First-principles data

* single adatom of In at a step of type A (square microfacet) on Ir(111): PBEsol (remark: the same calculation in r2SCAN+rVV10 missed its lab check on metal adatoms) adsorption energy of the adatom attached to the step from the lower terrace, free-atom reference (negative = bound) -4.799 eV
* a single Nb adatom at an A step (with a square microfacet) of Ag(111): RPBE (remark: the same calculation in r2SCAN+rVV10 missed its lab check on metal adatoms; the adatom is metastable, as it's lower once it enters or rearranges the surface) adsorption energy of the adatom attached to the step from the lower terrace, free-atom reference (negative = bound) -2.976 eV